Computed values

antipolar orthorhombic (Pbca) Hf0.5Zr0.5O2 with Sr on 6.25% of the cation sites and Nb on 12.5% of the cation sites, stress-free, one quasi-random Hf13Zr13Nb4Sr2O64 cell by r²SCAN+rVV10 → ECN of Nb 6.3, average first-shell bond length of Nb 2.040 Å, ECN of Hf 6.8, average first-shell bond length of Hf 2.135 Å, ECN of Zr 6.7, average first-shell bond length of Zr 2.146 Å